Calculations on a free-standing (100) film of 4 cation layers cut from antipolar orthorhombic (Pbca) ZrO2 (indexed on a 10.1 × 5.3 × 5.1 Å cell, bare) with r2SCAN+rVV10 (remark: the same calculation in HSE06 missed its lab check; the k-mesh can miss a band edge) yield a bulk-referenced ionization potential (average of the two surfaces) of 7.75 eV.

Calculations on a slab model of the tetragonal Hf0.5Zr0.5O2 (001) surface (P42/nmc, free-standing, 6 cation layers) (indexed on a 3.6 × 3.6 × 5.2 Å cell, Hf and Zr in alternate planes, with 1 × (O added as a peroxide) on each face per 26 Å² cell) with r2SCAN+rVV10 (remark: not checked against measurements; the k-mesh can miss a band edge) yield a two-surface average ionization energy (IE) of 7.35 eV, an electron affinity χ (two-surface average) of 3.30 eV and a calculated energy band gap (counting any surface states) of 4.0 eV.

Calculations on a free-standing (011) film of 8 cation layers cut from polar orthorhombic (Pca21) HfO2 (polar axis c, with 2 × (O replaced by 2 F) on each face per 37 Å² cell) with one-shot HSE06 on r2SCAN+rVV10 orbitals and geometries (remark: this method missed its lab check; the k-mesh can miss a band edge) yield an IP (bulk VBM, P⁺ surface) of 9.56 eV and an ionisation energy from the bulk band edge (polarisation's negative face) of 11.50 eV.